First-principles data

| compound | system | theory | remark | result |
|---|---|---|---|---|
| (2×1)-reconstructed Si(001) with all other surface sites left bare | band of the bend of GeH bonded to three Si (2 modes per cell) at the reacting site before the step H* + H* → H2(g) (at neighbouring atoms of two dimers in one row (Si-H and Ge-H)), supercell cross-section 2.4 nm² | DFT-PBEsol | not checked against measurements | I_IR per cell (E ⊥ surface) 0.0 km/mol |
| bare (0001)-oriented Ru | band of the in-plane vibration of H bonded to three Ru (the lower in wavenumber of 2 such; one mode per cell) at the reacting site after the step H2O → OH* + H* (H2O dissociates at a bond to H), supercell cross-section 1.0 nm² | r²SCAN+rVV10 | not checked against measurements; the product may have lower forms | I_IR per cell (E ⊥ surface) 0.0 km/mol |
| hydroxylated (-111) surface of monoclinic HfO2 with 2.3 terminal OH/nm² and 2.3 bridging OH/nm² | band of the symmetric C-H stretch of CH3 bonded to Si (3 modes per cell) at the reacting site after the step O-H* + SiMe3(NMe2) → O-SiMe3* + HNMe2, supercell cross-section 1.3 nm² | r²SCAN+rVV10 | not checked against measurements; the product may have lower forms | I_IR per cell (E ⊥ surface) 1.4 km/mol |
| dimerized Ge(100)-(2×1) slab with one Ge–OH and one Ge–H bond per dimer (all Ge–OH on the same side of the row) | band of the torsion of OH bonded to Ge (the lower in wavenumber of 2 such; one mode per cell) at the reacting site after the step O-H* + Hf(NEtMe)4 → O-Hf(NEtMe)3* + HNEtMe, supercell cross-section 1.3 nm² | r²SCAN+rVV10 | not checked against measurements; this method's intensities are noisy on Si and Ge, and weak ones by twofold or more; the product may have lower forms | I_IR per cell (E ⊥ surface) 2.0 km/mol |
| pristine α-Al2O3(0001) | band of the C-H stretch of CH3 bonded to N (the highest in wavenumber of 3 such; one mode per cell) at the reacting site after the step SiMe3(NMe2) → SiMe3* + NMe2*, supercell cross-section 1.4 nm² | DFT-PBEsol | not checked against measurements; the product may have lower forms | I_IR per cell (E ⊥ surface) 7.2 km/mol |
| α-cristobalite SiO2(101) surface with 4.9 single silanol groups per nm² | band of the O-H stretch of hydrogen-bonded OH bonded to Si (one mode per cell) at the reacting site after the step O-H* + RuCp2 → O-Ru(C5H5)* + CpH, supercell cross-section 1.6 nm² | DFT-PBEsol | not checked against measurements; the product may have lower forms; rough, from few k-points | infrared intensity per cell, sum of the two in-plane polarizations 1400 km/mol |
| amorphous Si3N4 with 4.3 F and 4.3 NH per nm² | band of the N-H stretch of weakly hydrogen-bonded NH bonded to two Si (one mode per cell), 1.2 nm² cell | DFT-PBEsol | not checked against measurements; one small patch, and a learned potential made the glass; rough, from few k-points | infrared intensity per cell, sum of the two in-plane polarizations 110 km/mol |
| AlN(0001), with OH on three in four of the top Al atoms and H2O on the rest | band of the wag of OH2 bonded to Al (the lower in wavenumber of 2 such; one mode per cell), 1.0 nm² cell | rev-vdW-DF2 | not checked against measurements; the slab has an unscreened polarization field | I_IR per cell (E ⊥ surface) 30 km/mol |
| fluorinated wurtzite ZnO(10-10), with 11.9 F per nm² | band of the antisymmetric Zn-F stretch of F bonded to three Zn (mixed with the skeletal bend at Zn bonded to four F and O; skeletal bend at Zn bonded to two F and two O; 12 modes per cell), 1.3 nm² cell | DFT-PBEsol | not checked against measurements; less sure, as it couples to atoms that were held | I_IR per cell (E ⊥ surface) 20 km/mol |
| fluorinated β-Ga2O3(010), with 2.9 terminal F and 8.7 bridging F per nm² | band of the Ga-F stretch of F bonded to Ga (4 modes per cell), supercell cross-section 1.4 nm² | r²SCAN+rVV10 | not checked against measurements; noisy force constants | I_IR per cell (E ⊥ surface) 130 km/mol |
| zincblende ZnS(110) surface with one H2S adsorbed per surface Zn atom and 1/3 of the molecules dissociated to SH + H | band of the wag of SH2 bonded to Zn (mixed with the bend of SH bonded to Zn; rock of SH2 bonded to Zn; the higher in wavenumber of 2 such; one mode per cell), supercell cross-section 1.2 nm² | DFT-PBEsol | not checked against measurements; rough, from few k-points | infrared intensity per cell, sum of the two in-plane polarizations 17 km/mol |
| bare (111)-oriented Cu | band of the bend of CH bonded to two C (mixed with the bend of CH bonded to two C and Cu; bend of NH bonded to C and two Cu; the 2nd highest in wavenumber of 8 such; one mode per cell) at the reacting site after the step aniline → NHPh* + H* (aniline dissociates at a bond to H), supercell cross-section 0.9 nm² | r²SCAN+rVV10 | not checked against measurements; the product may have lower forms | I_IR per cell (E ⊥ surface) 1.4 km/mol |
| H-covered 3C-SiC(001)-2×1 | band of the Si-H stretch of SiH bonded to two C and Si (one mode per cell) at the reacting site after the step CH3(g) + H* → CH4(g) (at a surface Si atom), supercell cross-section 1.5 nm² | DFT-PBEsol | not checked against measurements; the product may have lower forms | I_IR per cell (E ⊥ surface) 8.9 km/mol |
| Si0.5Ge0.5(100), with OH on each dimer's Si and H on its Ge, on alternate sides of the row | band of the Si-O stretch of OH bonded to Si (mixed with the bend of OH bonded to Si; motion of the slab's own bonds; the lower in wavenumber of 2 such; 4 modes per cell), supercell cross-section 1.2 nm² | DFT-PBEsol | not checked against measurements; one random arrangement of the alloy; rough, from few k-points | infrared intensity per cell, sum of the two in-plane polarizations 560 km/mol |
| GaN(0001) with 0.75 ML NH2 and 0.25 ML NH3 on the top-layer Ga atoms | band of the scissor of NH2 bonded to Ga (the 3rd highest in wavenumber of 4 such; 2 modes per cell), supercell cross-section 1.0 nm² | DFT-PBEsol | not checked against measurements; the slab has an unscreened polarization field | I_IR per cell (E ⊥ surface) 0.0 km/mol |
| diamond(111), with one H on each top C atom | band of the antisymmetric C-H stretch of CH3 bonded to Si (6 modes per cell) at the reacting site after the step C-H* + SiMe3(NMe2) → C-SiMe3* + HNMe2, 0.9 nm² cell | DFT-PBEsol | not checked against measurements; the product may have lower forms; rough, from few k-points | infrared intensity per cell, sum of the two in-plane polarizations 56 km/mol |